Simulation summary

transition-state theory on optB88-vdW//r2SCAN+rVV10 (no better than guessing on published processes) gives the initial uptake of HfCl4 after the inhibitor N,N-dimethylaniline (100 Pa; a full layer wherever it stays) on clean Ru(0001) vs. amorphous HfO2 with 6.7 OH/nm² (10 Pa precursor partial pressure) (remark: r2SCAN+rVV10 missed its lab check on sticking probabilities; first steps on ideal surfaces, not a film's selectivity; one patch of a glass that a learned potential made; the limits are for a further step that takes 1 s or no time; this approach missed its lab check on selectivity; uptake on HfO2 may be too high; uptake on Ru(0001) is rough) a lower bound on the orders of magnitude by which uptake is faster on Ru(0001) than on HfO2 at 150 °C of -17.3, a lower bound on the orders of magnitude by which uptake is faster on Ru(0001) than on HfO2 at 250 °C of -17.3, a lower bound on the orders of magnitude by which uptake is faster on Ru(0001) than on HfO2 at 350 °C of -17.2, a maximum log10 ratio of uptake rates, Ru(0001) over HfO2, at 150 °C (upper bound) of -12.7, a maximum log10 ratio of uptake rates, Ru(0001) over HfO2, at 250 °C (upper bound) of -11.0 and a maximum log10 ratio of uptake rates, Ru(0001) over HfO2, at 350 °C (upper bound) of -9.8.